When the reaction [C6H17N2Si]* + HfCpCl3 → Cl* + [C6H17N2Si]Hf(C5H5)Cl2* (HfCpCl3 = trichloro(cyclopentadienyl)hafnium) at a full inhibitor layer of bis(dimethylamino)dimethylsilane (bound by SiMe2(NMe2)2 → SiC6H17N2* + ½ H2; 1.9 per nm²) on bare Ru(0001) (1.57 nm² cell) is calculated with rev-vdW-DF2//r²SCAN+rVV10 (remark: not checked against measurements), the ΔEr for forming the adsorbed products from the non-interacting reactants is -0.29 eV. When MoF₅* → MoF₄* + F* on Mo(110) is calculated with RPBE//rev-vdW-DF2 (remark: this method puts whole depositions too far uphill), the surface reaction energy ΔE, each adsorbate in its own cell is -0.44 eV.